## AsGa4NP2 (space group Cm), (010) surface plane, slab thickness = 3.7 Å
HSE12 results
electron affinity (EA): 3.0 eV

## RhSbS3, Ir substituting for Rh in a sheet, 1 in 8
LDA results
electron affinity (EA): 4.8 eV